| Compound | System | Theory | Remark | log K for binding at 25 °C | Standard Gibbs free energy change for the reaction at 25 °C [kJ mol⁻¹] |
|---|---|---|---|---|---|
| the aqueous equilibrium [La(H2O)9]³⁺ + C6H5O7³⁻ ⇌ [La(C6H5O7)(H2O)6] + 3 H2O | ligand, in any protonation state: citrate | ωB97M-V/SMD//B3LYP-D4 with 12 explicit outer waters | this method missed its lab check; the method's mean absolute error on like measurements is 1.8 log units | 9.5 | -54.0 |